Simulation summary

crystal	symmetry	functional	remark	formation energy referenced to the C2/m phases of Bi₄Se₄TeS and Sc₄Se₄TeS [meV per atom]
Sc₃BiSe₄TeS	Cm	HSE	doubtful: it includes the strain energy of another functional's geometry	6.318